PBEsol on rescaled r²SCAN geometries gives a freestanding nanowire (growth direction [110], diameter 0.6 nm) of W (Im-3m, no. 229) (8 atoms per repeat) (remark: not checked against measurements) an energy per atom relative to the bulk crystal at 0 K of 2.517 eV atom⁻¹ and an energy relative to bulk, normalised to the nominal surface area (T = 0 K) of 3.84 J m⁻².
r2SCAN meta-GGA gives an isolated 0.17 nm thick (010) slab of NiSi (Pnma, no. 62) (1 atomic layer) (remark: not checked against measurements; as cut, the layer is separate chains rather than a bonded sheet; partly reconstructed from the ideal cut) an energy per atom relative to the bulk crystal at 0 K of 1.935 eV atom⁻¹ and an energy relative to bulk, normalised to the nominal surface area (T = 0 K) of 2.18 J m⁻².
PBEsol on rescaled r²SCAN geometries predicts that an isolated 0.71 nm thick (111) slab of Ag (Fm-3m, no. 225) (3 atomic layers) (remark: not checked against measurements) has an energy per atom relative to the bulk crystal at 0 K of 0.298 eV atom⁻¹ and an energy relative to bulk, normalised to the nominal surface area (T = 0 K) of 1.01 J m⁻².
RPBE on rescaled r²SCAN geometries gives a freestanding nanowire (growth direction [100], diameter 0.95 nm) of AlPt (P2_13, no. 198) (24 atoms per repeat, as Al12Pt12) (remark: not checked against measurements) an energy per atom relative to the bulk crystal at 0 K of 0.602 eV atom⁻¹ and an energy relative to bulk, normalised to the nominal surface area (T = 0 K) of 1.54 J m⁻².
r2SCAN meta-GGA predicts that a free-standing 2.11 nm diameter [100] nanowire of Al (Fm-3m) (88 atoms per repeat) (remark: not checked against measurements) has an energy per atom relative to the bulk crystal at 0 K of 0.220 eV atom⁻¹ and an energy relative to bulk, normalised to the nominal surface area (T = 0 K) of 1.17 J m⁻².
RPBE on rescaled PBEsol geometries gives a freestanding nanowire (growth direction [100], diameter 0.48 nm) of Co (Fm-3m, no. 225) (6 atoms per repeat) (remark: not checked against measurements) an energy per atom relative to the bulk crystal at 0 K of 1.347 eV atom⁻¹ and an energy relative to bulk, normalised to the nominal surface area (T = 0 K) of 2.37 J m⁻².
r2SCAN meta-GGA predicts that an isolated 2.9 nm thick (110) slab of Mo (Im-3m, no. 229) (13 atomic layers) (remark: not checked against measurements) has an energy per atom relative to the bulk crystal at 0 K of 0.206 eV atom⁻¹ and an energy relative to bulk, normalised to the nominal surface area (T = 0 K) of 3.05 J m⁻².
RPBE on rescaled r²SCAN geometries gives an isolated 1.16 nm thick (100) slab of Ir (Fm-3m, no. 225) (6 atomic layers) (remark: not checked against measurements) an energy per atom relative to the bulk crystal at 0 K of 0.410 eV atom⁻¹ and an energy relative to bulk, normalised to the nominal surface area (T = 0 K) of 2.61 J m⁻².
r²SCAN on rescaled PBEsol geometries gives an isolated 3.99 nm thick (110) slab of AlCo (Pm-3m, no. 221) (20 atomic layers) (remark: not checked against measurements) an energy per atom relative to the bulk crystal at 0 K of 0.085 eV atom⁻¹ and an energy relative to bulk, normalised to the nominal surface area (T = 0 K) of 2.43 J m⁻².
r2SCAN meta-GGA gives an isolated 0.19 nm thick (0001) slab of Pd2Si (P-62m, no. 189) (1 atomic layer, both faces Pd/Si-terminated and cut 1.75 Å above the next Pd/Si layer) (remark: not checked against measurements) an excess energy with respect to bulk at 0 K with diamond-cubic silicon as the reference for surplus atoms of 1.413 eV atom⁻¹ and a surface energy per nominal area at 0 K (excess atoms referenced to diamond-cubic Si) of 1.56 J m⁻².
r2SCAN meta-GGA predicts that a freestanding nanowire (growth direction [2-1-10], diameter 1.21 nm) of MoP (P-6m2, no. 187) (26 atoms per repeat, as Mo13P13) (remark: not checked against measurements; magnetic here, unlike the bulk, perhaps spuriously) has an energy per atom relative to the bulk crystal at 0 K of 0.720 eV atom⁻¹ and an energy relative to bulk, normalised to the nominal surface area (T = 0 K) of 2.43 J m⁻².
PBEsol on rescaled r²SCAN geometries gives a freestanding nanowire (growth direction [110], diameter 1.16 nm) of ScAl3 (Pm-3m, no. 221) (36 atoms per repeat, as Al27Sc9) (remark: not checked against measurements) an energy per atom relative to the bulk crystal at 0 K of 0.596 eV atom⁻¹ and an energy relative to bulk, normalised to the nominal surface area (T = 0 K) of 1.64 J m⁻².
r2SCAN meta-GGA gives an isolated 0.21 nm thick (001) slab of TiSi2 (Fddd, no. 70) (with a the shortest axis and c the longest, 1 atomic layer) (remark: not checked against measurements; magnetic here, unlike the bulk, perhaps spuriously) an energy per atom relative to the bulk crystal at 0 K of 1.574 eV atom⁻¹ and an energy relative to bulk, normalised to the nominal surface area (T = 0 K) of 1.92 J m⁻².
r2SCAN meta-GGA gives a free-standing 3.04 nm thick (100) film of Cu (Fm-3m) (17 atomic layers) (remark: not checked against measurements) an energy per atom relative to the bulk crystal at 0 K of 0.080 eV atom⁻¹ and an energy relative to bulk, normalised to the nominal surface area (T = 0 K) of 1.71 J m⁻².
PBEsol on rescaled r²SCAN geometries gives an isolated 3 nm thick (100) slab of AlNi (Pm-3m, no. 221) (21 atomic layers, both faces Al-terminated) (remark: not checked against measurements) an E − E_bulk per atom (0 K, μ of excess atoms set to that of metallic Al) of 0.074 eV atom⁻¹ and a nominal-area surface energy γ (0 K, excess atoms at the chemical potential of bulk Al metal) of 1.52 J m⁻².
r2SCAN meta-GGA predicts that a freestanding nanowire (growth direction [100], diameter 1.35 nm) of Al2Cu (I4/mcm, no. 140) (60 atoms per repeat, as Al40Cu20) (remark: not checked against measurements; partly reconstructed from the ideal cut) has an energy per atom relative to the bulk crystal at 0 K of 0.394 eV atom⁻¹ and an energy relative to bulk, normalised to the nominal surface area (T = 0 K) of 1.49 J m⁻².
RPBE on rescaled r²SCAN geometries predicts that a freestanding nanowire (growth direction [111], diameter 0.44 nm) of AlRu (Pm-3m, no. 221) (6 atoms per repeat, as Al3Ru3) (remark: not checked against measurements) has an energy per atom relative to the bulk crystal at 0 K of 1.741 eV atom⁻¹ and an energy relative to bulk, normalised to the nominal surface area (T = 0 K) of 2.27 J m⁻².
RPBE on rescaled r²SCAN geometries predicts that a free-standing 0.48 nm thick (111) film of Au (Fm-3m) (2 atomic layers) (remark: not checked against measurements) has an energy per atom relative to the bulk crystal at 0 K of 0.240 eV atom⁻¹ and an energy relative to bulk, normalised to the nominal surface area (T = 0 K) of 0.50 J m⁻².
RPBE on rescaled r²SCAN geometries gives a freestanding nanowire (growth direction [0001], diameter 1.33 nm) of WC (P-6m2, no. 187) (38 atoms per repeat, as W19C19) (remark: not checked against measurements; partly reconstructed from the ideal cut) an energy per atom relative to the bulk crystal at 0 K of 0.654 eV atom⁻¹ and an energy relative to bulk, normalised to the nominal surface area (T = 0 K) of 3.30 J m⁻².
RPBE on rescaled r²SCAN geometries gives an isolated 0.54 nm thick (010) slab of TiSi (Pnma, no. 62) (3 atomic layers) (remark: not checked against measurements) an energy per atom relative to the bulk crystal at 0 K of 0.592 eV atom⁻¹ and an energy relative to bulk, normalised to the nominal surface area (T = 0 K) of 1.72 J m⁻².
PBEsol on rescaled r²SCAN geometries predicts that a free-standing 0.72 nm thick (0001) film of TaN (P-6m2) (5 atomic layers, both faces Ta-terminated) (remark: not checked against measurements) has an E − E_bulk per atom (0 K, μ of excess atoms set to that of metallic Ta) of 0.629 eV atom⁻¹ and a nominal-area surface energy γ (0 K, excess atoms at the chemical potential of bulk Ta metal) of 3.41 J m⁻².
RPBE on rescaled r²SCAN geometries gives a freestanding nanowire (growth direction [110], diameter 0.49 nm) of AlRh (Pm-3m, no. 221) (6 atoms per repeat, as Al3Rh3) (remark: not checked against measurements) an energy per atom relative to the bulk crystal at 0 K of 1.469 eV atom⁻¹ and an energy relative to bulk, normalised to the nominal surface area (T = 0 K) of 2.12 J m⁻².
r2SCAN meta-GGA predicts that a freestanding nanowire (growth direction [10-10], diameter 1.16 nm) of Os (P6_3/mmc, no. 194) (36 atoms per repeat) (remark: not checked against measurements; magnetic here, unlike the bulk, perhaps spuriously) has an energy per atom relative to the bulk crystal at 0 K of 1.219 eV atom⁻¹ and an energy relative to bulk, normalised to the nominal surface area (T = 0 K) of 4.05 J m⁻².
PBEsol on rescaled r²SCAN geometries gives a freestanding nanowire (growth direction [111], diameter 0.75 nm) of CoSi (P2_13, no. 198) (32 atoms per repeat, as Co16Si16) (remark: not checked against measurements; partly reconstructed from the ideal cut) an energy per atom relative to the bulk crystal at 0 K of 1.035 eV atom⁻¹ and an energy relative to bulk, normalised to the nominal surface area (T = 0 K) of 2.95 J m⁻².
PBEsol on rescaled r²SCAN geometries predicts that an isolated 1.78 nm thick (101) slab of MoSi2 (I4/mmm, no. 139) (18 atomic layers, both faces Si-terminated and cut 0.99 Å above the next Mo layer) (remark: not checked against measurements) has an energy per atom relative to the bulk crystal at 0 K of 0.235 eV atom⁻¹ and an energy relative to bulk, normalised to the nominal surface area (T = 0 K) of 2.51 J m⁻².
PBEsol on rescaled r²SCAN geometries gives an isolated 0.94 nm thick (110) slab of Rh (Fm-3m, no. 225) (7 atomic layers) (remark: not checked against measurements) an energy per atom relative to the bulk crystal at 0 K of 0.518 eV atom⁻¹ and an energy relative to bulk, normalised to the nominal surface area (T = 0 K) of 2.88 J m⁻².
PBEsol on rescaled r²SCAN geometries predicts that an isolated 0.94 nm thick (110) slab of Ta (Im-3m, no. 229) (4 atomic layers) (remark: not checked against measurements) has an energy per atom relative to the bulk crystal at 0 K of 0.613 eV atom⁻¹ and an energy relative to bulk, normalised to the nominal surface area (T = 0 K) of 2.58 J m⁻².
PBEsol on rescaled r²SCAN geometries predicts that an isolated 0.23 nm thick (110) slab of Nb (Im-3m, no. 229) (1 atomic layer) (remark: not checked against measurements) has an energy per atom relative to the bulk crystal at 0 K of 2.733 eV atom⁻¹ and an energy relative to bulk, normalised to the nominal surface area (T = 0 K) of 2.87 J m⁻².
r2SCAN meta-GGA gives a freestanding nanowire (growth direction [110], diameter 1.24 nm) of TaP (I4_1md, no. 109) (36 atoms per repeat, as Ta18P18) (remark: not checked against measurements; partly reconstructed from the ideal cut) an energy per atom relative to the bulk crystal at 0 K of 0.631 eV atom⁻¹ and an energy relative to bulk, normalised to the nominal surface area (T = 0 K) of 1.99 J m⁻².
PBEsol on rescaled r²SCAN geometries predicts that an isolated 1.91 nm thick (100) slab of TiN (Fm-3m, no. 225) (9 atomic layers) (remark: not checked against measurements) has an energy per atom relative to the bulk crystal at 0 K of 0.091 eV atom⁻¹ and an energy relative to bulk, normalised to the nominal surface area (T = 0 K) of 1.48 J m⁻².
r2SCAN meta-GGA predicts that a freestanding nanowire (growth direction [100], diameter 0.8 nm) of Mo2N (I4_1/amd, no. 141) (18 atoms per repeat, as Mo12N6) (remark: not checked against measurements; partly reconstructed from the ideal cut) has an energy per atom relative to the bulk crystal at 0 K of 0.829 eV atom⁻¹ and an energy relative to bulk, normalised to the nominal surface area (T = 0 K) of 2.23 J m⁻².
PBEsol on rescaled r²SCAN geometries gives an isolated 0.43 nm thick (111) slab of AlIr (Pm-3m, no. 221) (5 atomic layers, both faces Al-terminated) (remark: not checked against measurements) an E − E_bulk per atom (0 K, μ of excess atoms set to that of metallic Al) of 0.691 eV atom⁻¹ and a nominal-area surface energy γ (0 K, excess atoms at the chemical potential of bulk Al metal) of 1.79 J m⁻².